r2SCAN+rVV10 gives InGa2AsTe2Se in Pmm2, No. 25 a magnetization M of 0.00 μ_B/atom.
r2SCAN+rVV10 predicts that the (010) surface of Mg7MoInSn7Sb16 in P1 has a surface energy σ of 0.57 J/m².
r2SCAN meta-GGA gives Rb2Sr2GeNb2O10 in Ccce, No. 68 a calculated E_gap of 1.68 eV.
HSE06 hybrid DFT predicts that PdAlF7 in P2_1/c, No. 14 has a calculated E_gap of 2.59 eV.
the study of doping limits (r2SCAN, against HSE06's band edges) predicts that Ta3N5 in Cmcm has an n-type doping limit below the conduction band minimum of -0.60 eV, an E_pin(p-type) − E_VBM of 1.38 eV and a lower of the n-type and p-type doping limits of -0.60 eV.
r2SCAN meta-GGA gives BiMg2TaO6 in R3 a modulus of rigidity of 69 GPa and a Young's modulus E of 177 GPa.
vdW-DF-cx gives CdHAsTeO6 in P21 a magnetization M of 0.00 μ_B/atom.
r2SCAN meta-GGA predicts that NbP in P6_3/mmc, No. 194 has a ΔE_f of -1.03 eV/atom.
r2SCAN meta-GGA gives NiPt(01-12) in R-3m, No. 166 an E_vac − E_F of 5.15 eV.
r2SCAN meta-GGA predicts that HfTiRu4Ge2 in R-3m, No. 166 has a modulus of rigidity of 121 GPa and a Young's modulus E of 312 GPa.
r2SCAN+rVV10 predicts that ZnNb5S12(001) in P2/c, No. 13 has a surface energy σ of 0.15 J/m².
r2SCAN meta-GGA gives alpha-B in R-3m, No. 166 a ΔE_f of 0.00 eV/atom. When B (amorphous) is measured, the formation enthalpy is 0.9 kcal/mol, or 0.039 eV/atom (298 K).
r2SCAN+rVV10 gives ScGaTe3 in R3m, No. 160 a cell volume per atom of 31.2 Å^3/atom.
r2SCAN meta-GGA gives MoCoZn in F-43m, No. 216 a highest magnetic moment on any atom of 0.81 μB, a saturation magnetic polarisation J_s of 0.00 T, an abs(P(E_F)) of 0.00 % and an energy gain of the FM state over the most stable alternative spin configuration of -24.6 meV per magnetic atom.
r2SCAN meta-GGA predicts that Ce2Gd4NiO12 in P-1, No. 2 has a magnetization M of 0.00 μ_B/atom.
r2SCAN meta-GGA gives AgFeSe2 in Ibam, No. 72 a ΔE_f of -0.33 eV/atom.